Simulation summary

[HSE] 4H-SiC in P63mc, Cd on C's site, on the 2b site with 4 Si neighbours at a mean 1.88 Å: zero phonon line (electron capture at charge +2) = 1.72 eV, relaxation energy (electron capture at charge +2) = 0.25 eV, mean phonon energy (electron capture at charge +2) = 76 meV, lower bound on the Huang Rhys factor (electron capture at charge +2) = 3.3, classical barrier to nonradiative capture (electron capture at charge +2) = 2.16 eV, emission peak if radiative (electron capture at charge +2) = 1.47 eV